First-principles data

DFT-r2SCAN run on Cd2ZnF6 [P-3m1] finished: static dielectric constant = 25.8
DFT-PBEsol run on Cu2ZnSiS2Se2 [C2] (remark: doubtful) finished: static dielectric constant = 11.2
DFT-PBEsol run on InGaV2O8 [C2/m] finished: static dielectric constant = 10.1
DFT-PBEsol run on CdN6 [C2], -2.4% uniaxial strain along [100] finished: static dielectric constant = 8.4
DFT-r2SCAN run on MgGeP2 [Pna2_1] finished: static dielectric constant = 10.5
DFT-PBEsol run on K3VO4 [I-42m], biaxial ε_∥ = -2%, (001) plane finished: static dielectric constant = 5.7
DFT-PBEsol run on Ag3WO3F3 [R3] finished: static dielectric constant = 12.9
DFT-r2SCAN run on CsRbK2Au2Sb2 [Pm], biaxial ε_∥ = -0.5%, (001) plane finished: static dielectric constant = 11.9
DFT-r2SCAN run on Rb2HfBr6 [I4/m] finished: static dielectric constant = 7.6
DFT-r2SCAN run on Mg5CdHfO8 [Immm] finished: static dielectric constant = 13.5
DFT-PBEsol run on CsAgBr2 [R-3m], lattice parameters set to RbAgBr2 values finished: static dielectric constant = 7.7
DFT-r2SCAN run on KBiSSe [R3m] finished: static dielectric constant = 43.4
DFT-PBEsol run on Cs2TlInO4 [P2/m] finished: static dielectric constant = 16.1
DFT-PBEsol run on BaMgAsH [P3m1] finished: static dielectric constant = 15.6
DFT-r2SCAN run on KVOBr3Cl [P1] (remark: doubtful) finished: static dielectric constant = 7.1
DFT-PBEsol run on MgAs2 [I4122] (remark: doubtful) finished: static dielectric constant = 16.1